Calculated properties

formula, space group, case, method, remark, highest optical phonon frequency at Γ [1/cm]
Y2PdSn, Amm2, -, HSE06, without LO-TO splitting, 187
InLuY₂O, "P4/mmm, #123", -, SevenNet-l3i5 (machine-learned potential), without LO-TO splitting, 286
Mo₃SSe₄Te, "Cm, #8", biaxially strained by -3.6% in the (100) plane, PET-OMat-S+D3(BJ) (machine-learned potential), without LO-TO splitting, 409
Al₃In₂PAs₄, "I4̄m2, #119", -, r2SCAN, without LO-TO splitting, 412
Zr₄Pt₃HfN₂, "Fmmm, #69", -, r2SCAN, without LO-TO splitting, 755
CuIrSc₂, "Fm3̄m, #225", "+2.4% equibiaxial strain in (110), other strain components zero", PBEsol, without LO-TO splitting, 256
BaSr4N2Te2, C2/m, -, r2SCAN+D3(BJ), without LO-TO splitting, 451
RhRuLa, "Imma, #74", -, PBEsol, without LO-TO splitting, 260
Ga₂Ag₂SrBa, "P3̄m1, #164", -, MACE-MPA-0 (machine-learned potential), without LO-TO splitting, 134
In3Al2P2Sb3, R3m, -, GAM, without LO-TO splitting, 411
Nb₂Li₂Se₃Te, "P3m1, #156", -, MACE-MPA-0 (machine-learned potential), without LO-TO splitting, 319
AuPdCa₂, "Fm3̄m, #225", "+1% equibiaxial strain in (110), other strain components zero", HSE06, without LO-TO splitting, 205
Al₂Cu₂SeS₃, "C2, #5", uniaxial strain ε = -1% along [010], HSE06, without LO-TO splitting, 440
SnGeP₂, "I4̄2d, #122", -, r2SCAN, without LO-TO splitting, 353
HgCd₂Mg₂Te₅, "Imm2, #44", "+1.6% equibiaxial strain in (100), other strain components zero", r2SCAN, without LO-TO splitting, 239
Al₃InP₂SbAs, "Amm2, #38", -, r2SCAN, without LO-TO splitting, 387